Simulation summary

Li3CuF7 (lithium copper fluoride) (Cm) | HSE | calculated minimum direct band gap 0.99 eV
Ca-Cu-Zn compound Ca3Cu2Zn (P4/mmm) | r²SCAN | ρλ product along the least favorable axis 10.2 ×10⁻¹⁶ Ω m²
Tl3U2PuS6 (thallium uranium plutonium sulfide) (C2/m) | r2SCAN+rVV10 | net spin moment 0.00 μB/atom
YbAcON (Pca21) | r²SCAN | NN Yb–O separation 2.22 Å | NN Yb–N separation 2.30 Å | NN Ac–N separation 2.51 Å
strontium orthogermanate (Sr2GeO4) (Fddd) | r²SCAN | Ge 4s orbital occupancy per atom 0.5 | germanium 4s band centre (filled states only, valence band top at zero) -5.80 eV | Ge 4p orbital occupancy per atom 1.0 | germanium 4p band centre (filled states only, valence band top at zero) -3.02 eV | O 2p orbital occupancy per atom 5.2 | oxygen 2p band centre (filled states only, valence band top at zero) -1.39 eV
Ca-In compound CaIn5 (Cmmm) | r²SCAN | single-crystal elastic constant C44 18.0 GPa | single-crystal elastic constant C55 15.5 GPa | single-crystal elastic constant C66 18.2 GPa
Rh2ZnSi (rhodium zinc silicide) (P4/mmm) | r²SCAN | formation enthalpy -0.72 eV/atom
Ti3W (P21/m) | r²SCAN | mean net atomic charge of Ti from Bader analysis 0.54 e | mean net atomic charge of W from Bader analysis -1.62 e
KLiZrTe3 (potassium lithium zirconium telluride) (P21/m) | r2SCAN+rVV10 | calculated minimum direct band gap 0.62 eV | calculated band gap including spin-orbit coupling 0.37 eV
GdAuAl4Ge2 (R-3m) | r²SCAN | absolute value of the spin moment μS at the Gd site (SOC included) 7.06 μ_B | net spin magnetic moment including spin–orbit interaction 7.17 μB per formula unit
Ti-Fe-Cu compound TiFe4Cu (F-43m) | r2SCAN with spin–orbit coupling | spin part of the magnetisation 1.28 T
ScSnF7 (scandium tin fluoride) (P21) | r²SCAN | Sc 3d orbital occupancy per atom 0.9 | scandium 3d band centre (filled states only, valence band top at zero) -2.69 eV | Sn 5s orbital occupancy per atom 0.5 | tin 5s band centre (filled states only, valence band top at zero) -5.92 eV | Sn 5p orbital occupancy per atom 0.6 | tin 5p band centre (filled states only, valence band top at zero) -3.46 eV